DFT results

- gas-phase reaction Ti(iBu)(OMe)3 → Ti(OMe)3 + iBu: a collision-limit estimate on ωB97M(2)//PBE0-D3(BJ) (remark: not checked against measurements) maximum possible log10 k∞ at 200 °C, k∞ in s⁻¹ -4.6, maximum possible log10 k∞ at 300 °C, k∞ in s⁻¹ -0.1, maximum possible log10 k∞ at 400 °C, k∞ in s⁻¹ 3.0